First-principles data

With HSE, we obtain for Si2GeO6 (C2) a calculated largest gap near EF of 6.482 eV and a calculated HOMO-LUMO gap of 6.482 eV.
Calculations on the (11-20) surface of Zn2SSe (R3m) (5.8 Å film) with HSE06@PBE yield a calculated band-gap energy of 3.1 eV.
With r²SCAN, we obtain for simple cubic germanium a density of states within about 0.2 eV of the Fermi energy of 0.437 states/eV per atom and an average Fermi velocity of 14.54 10⁵ m/s.
Calculations on a (11-20)-oriented surface of As2Ga5P3 (R3m) (film thickness 7.9 Å) with GGA-PBE yield an average nearest-neighbor distance ⟨dNN⟩ of 2.381 Å, a slab thickness d between the centres of the outermost atoms of 6.660 Å and a minimum interatomic distance of 2.345 Å.